Simulation summary

* InGa2AlAs4 (space group I-4), neutral Ga-on-Al antisite, 32-atom cell, from the pure elements: SevenNet-0 (machine-learned potential) E_form 0.37 eV
* TaRuRh2 (space group P4/mmm), Ru_Ta^{×}, relative to the pure elements, supercell of 32 atoms: DFT (PBEsol) E_form 2.43 eV
* Zr4RuPd (space group P4/mmm), neutral Ru vacancy, 24-atom cell, from the pure elements: DFT (r2SCAN) E_form 1.91 eV
* InAl5N3As3 (space group Cm), Al_As^{×} (site 2 of 3), relative to the pure elements, supercell of 36 atoms: DFT (PBEsol) E_form 2.23 eV
* GaAlAs2 (space group P3m1), neutral As vacancy (site 2 of 6), 36-atom cell, from the pure elements: DFT (LDA) (remark: doubtful: it includes the strain energy of another functional's geometry) E_form 3.42 eV
* ZrTiCSe (space group P63mc), Ti_Zr^{×}, relative to the pure elements, supercell of 32 atoms: hybrid DFT (HSE06) (remark: doubtful: it includes the strain energy of another functional's geometry) E_form 0.57 eV
* YbZn2As2 (space group P-3m1), V_As^{×}, relative to the pure elements, supercell of 30 atoms: rSCAN (remark: doubtful: it includes the strain energy of another functional's geometry) E_form 3.83 eV
* MgLa2Ni4Sb3 (space group P-4m2), Mg_Sb^{×} (5-fold site), relative to the pure elements, supercell of 30 atoms: DFT (LDA) (remark: doubtful: it includes the strain energy of another functional's geometry) E_form 2.22 eV